1. NaAgO (Pmmm), 1/1 SL: MACE-MPA-0+D3(BJ) (machine-learned potential) Debye temperature from elastic constants 332.3 K
2. ScInGa$_2$O$_6$ (R3), 1/1 SL: SevenNet-l3i5 (machine-learned potential) Debye temperature from elastic constants 500.4 K